First-principles data

Crystal  Symmetry  Method  Result
SrNi5Ge2  Immm  r2SCAN  minimum nickel–germanium bond distance d_min 2.28 Å; minimum strontium–germanium bond distance d_min 3.05 Å
V3SiN  Cmcm  r2SCAN  minimum vanadium–nitrogen bond distance d_min 1.97 Å; minimum vanadium–silicon bond distance d_min 2.46 Å
Mg3Mn2O8  Cmce  r2SCAN+U  minimum manganese–oxygen bond distance d_min 1.68 Å; minimum magnesium–oxygen bond distance d_min 2.01 Å
La3Mg2Al7  R-3m  r2SCAN  shortest Al–Al distance 2.81 Å; minimum magnesium–aluminum bond distance d_min 2.85 Å; minimum lanthanum–aluminum bond distance d_min 3.27 Å; minimum lanthanum–magnesium bond distance d_min 3.33 Å